Simulation summary

HSE gives Cs1 F6 Li1 Ti1 (P312, #149) a theoretical bandgap of 7.06 eV. r²SCAN predicts that the (110) surface of ScZrRuCo (F-43m) (11.2 Å film) has an E<sub>surf</sub> of 2.13 J/m^2. GGA-PBEsol gives the (10-10) surface plane of Ga2 Pd2 Sc1 Y1 (P-3m1, #164) (11.4 Å film) a vacuum work function of 4.52 eV. SG4 predicts that As1 Cu3 Se4 (I-42m, #121) has a N(E) within ~0.4 eV of E<sub>F</sub> of 0.387 states/eV per atom. PET-OMat-S+D3(BJ) (machine-learned potential) gives N replacing S (site 2 of 3) in Pt4 S3 Se4 Te1 (P1, #1) (1 in 6) a substitution energy of 3.42 eV. GGA-PBEsol predicts that Ca1 Ga4 Ni1 (Pmma, #51) has a volume per atom of 16.9 Å³/atom. HISS predicts that the (010) surface plane of Cl4 Mg1 Tl2 (C2/m, #12) (9.5 Å film) has a theoretical bandgap of 4.91 eV. SG4 gives the (11-20) surface plane of Ag1 Ba2 Cu1 (R3m, #160) (4.6 Å film) (remark: doubtful: it includes the strain energy of another functional's geometry) an E<sub>surf</sub> of 0.54 J/m^2. HSE gives Al replacing Zn in Ga2 Mn1 Zn1 (P4/mmm, #123) (1 in 8) a N(E) within ~0.4 eV of E<sub>F</sub> of 0.212 states/eV per atom, a total magnetic moment per cell of 0.000 Bohr magnetons and a largest local spin magnetic moment μ<sub>spin</sub> of 4.149 Bohr magnetons. r²SCAN predicts that Ni1 Pd5 Ti2 (I4/mmm, #139) has an excess enthalpy over a mechanical mixture of Pm-3m TiPd<sub>3</sub> and Pm-3m TiNi<sub>3</sub> of 30.78 meV/atom. r²SCAN gives the (10-10) surface plane of Br3 Rb1 V1 (P6<sub>3</sub>/mmc, #194) (19.0 Å film) an E<sub>surf</sub> of 0.10 J/m^2. GGA-PBEsol predicts that a thin film exposing the (001) face of Ru6 Ti5 W1 (about 13 Å thick ({110} on the underlying cubic axes)) has a vacuum work function of 4.59 eV. HSE predicts that Bi substituting for In in corundum-type In2O3 (R-3c) (1 in 16) has a theoretical largest energy gap near the Fermi level of 1.960 eV and a theoretical E<sub>LUMO</sub> − E<sub>HOMO</sub> of 1.960 eV. As measured, undoped In2O3 (corundum (α), R-3c) has an optical gap of 3.7 eV. PET-OMat-S (machine-learned potential) predicts that the (100) surface plane of Fe4 Si2 Y1 (P4<sub>2</sub>/mnm, #136) (7.0 Å film) has an E<sub>surf</sub> of 2.03 J/m^2. HSE gives Ge substituting for Ga in CrGaSe3 (P-1) (1 in 6) (remark: doubtful: the moment doesn't fit the electron count, so bands are partly filled on this k-mesh) a theoretical largest energy gap near the Fermi level of 0.368 eV, a theoretical E<sub>LUMO</sub> − E<sub>HOMO</sub> of 0.000 eV, a total magnetic moment per cell of 18 Bohr magnetons and a largest local spin magnetic moment μ<sub>spin</sub> of 3.175 Bohr magnetons. PET-MAD-S 1.6 (machine-learned potential) gives Hf1 Rh3 Ta2 Zn6 (Cmm2, #35) a bulk modulus B of 132 GPa. MACE-MPA-0 (machine-learned potential) predicts that Rb2In2As2O (C2/m) has a polycrystalline shear modulus in the Voigt-Reuss-Hill approximation of 13.50 GPa, an E<sub>Hill</sub> of 34.42 GPa, an isotropic Poisson ratio (VRH) of 0.274, a v<sub>L</sub> (polycrystal) of 3.015 km/s, an aggregate shear-wave velocity V<sub>S</sub> of 1.681 km/s and a θ<sub>D</sub> from elastic constants of 183.3 K. HSE predicts that Ga substituting for Al in K2H2AlOF5 (Cmcm) (1 in 4) has a length of lattice vector a of 9.689 Å, a unit cell dimension b of 8.042 Å, a unit cell dimension c of 7.578 Å, a ⟨d<sub>NN</sub>⟩ (dopant site, 6-fold coordination) of 1.901 Å and a change in average atomic volume of 1.429 %. r²SCAN+D3(BJ) predicts that a neutral As interstitial in As2 O1 S2 (P1, #1) (30-atom cell) has a largest atomic shift in the host crystal of 1.327 Å. PET-OMat-S (machine-learned potential) gives Ga3 Ir1 La1 (I4mm, #107) a C<sub>44</sub> of 27.35 GPa, an isotropic Poisson ratio (VRH) of 0.360, a v<sub>L</sub> (polycrystal) of 3.614 km/s, an aggregate shear-wave velocity V<sub>S</sub> of 1.689 km/s and a θ<sub>D</sub> from elastic constants of 207.5 K. r²SCAN predicts that the (11-20) surface plane of Cl1 Cs1 O3 (R3m, #160) (12.7 Å film) has an ionization potential (IP) of 6.64 eV. PET-MAD-S 1.6 (machine-learned potential) gives the (010) surface plane of Ba1 F4 Mg1 (Cmc2<sub>1</sub>, #36) (7.3 Å film) an E<sub>surf</sub> of 0.38 J/m^2. HSE gives PdNi2Ag3In9 (P3m1) a N(E) within ~0.4 eV of E<sub>F</sub> of 0.240 states/eV per atom. LDA predicts that CoAg2Cu3 (P-3m1) has a N(E) within ~0.2 eV of E<sub>F</sub> of 0.577 states/eV per atom, a spin polarisation in the vicinity of the Fermi level of -45.89 % and a largest local spin magnetic moment μ<sub>spin</sub> of 1.504 Bohr magnetons.